With DFT-PBE, we obtain for an ultrathin sheet of CrBr3 a VBM depth below vacuum of 6.30 eV.
With DFT-PBEsol, we obtain for an ultrathin sheet of LiO4Cl a VBM depth below vacuum of 7.96 eV.
Calculations on a sheet of Sb4Se3Te3 with HSE06@PBE yield a VBM depth below vacuum of 5.40 eV.
Calculations on a sheet of BiCl3 (on the lattice of YCl3) with DFT-PBEsol yield a VBM depth below vacuum of 7.65 eV.
With DFT-HSE06, we obtain for an ultrathin sheet of ZrSnS2Se2 (in-plane strain: -3%, biaxial) (remark: doubtful) a VBM depth below vacuum of 6.18 eV.
Calculations on an ultrathin sheet of PtSe2 (+1% in-plane uniaxial strain perpendicular to the shortest lattice vector, other dimensions fixed) with DFT-PBEsol yield a VBM depth below vacuum of 5.73 eV.
With MS2, we obtain for a sheet of CrSBr a VBM depth below vacuum of 6.52 eV.
Calculations on an ultrathin sheet of Bi4Sb2Se9 with DFT-HSE06 yield a VBM depth below vacuum of 5.90 eV.
With DFT-r2SCAN, we obtain for an ultrathin sheet of ZrTiP2Cl2 (remark: doubtful) a VBM depth below vacuum of 6.77 eV.
With DFT (LDA), we obtain for an ultrathin sheet of ordered Cd0.5Zn0.5Cl2 (in-plane strain: +2.4%, biaxial) a VBM depth below vacuum of 8.05 eV.
With DFT-PBE, we obtain for an ultrathin sheet of SnI2 a VBM depth below vacuum of 5.89 eV.
With DFT-PBE, we obtain for an ultrathin sheet of SnGeBi4Te8 (remark: doubtful) a VBM depth below vacuum of 5.18 eV.